Calculated properties

| Crystal | Symmetry | Case | Functional | Result |
|---|---|---|---|---|
| ferruccite (NaBF4) | Cmcm, orthorhombic | +1.2% uniaxial strain along [001] | HSE06@PBE | theoretical minimum vertical band gap 10.54 eV |
| AlGaMgSe2TeS | P1, triclinic | P1 order with 100% unlike pairs | HSE06 hybrid DFT | mean atomic volume 26.5 Å^3/atom |
| Al4GaN2P3 | R3m, rhombohedral | on the lattice of GaAl4N2As3 | r2SCAN meta-GGA | mean nearest-neighbour distance 2.145 angstrom; average P-site bond length (4 nearest neighbors) 2.349 angstrom |
| C18H16Cl2N4O2S2 | P-1, triclinic | - | PBE0 | theoretical bandgap 4.31 eV |